Simulation summary

Formula, Space group, Functional, Polycrystalline shear wave velocity [km s⁻¹], θD from the mean sound velocity [K]
NbCo3NiAg, "R3m, #160", DFT-LDA, 3.248, 474.4
Hf2TaAg, Ama2, PET-OMAD-S (machine-learned potential), 1.911, 238.8
Ba3HfZrO7, "Cmcm, #63", MACE-MPA-0 (machine-learned potential), 3.128, 407.7
Li3Ta2NbCo3Al3, "Imm2, #44", PET-OMat-S+D3(BJ) (machine-learned potential), 3.589, 507.7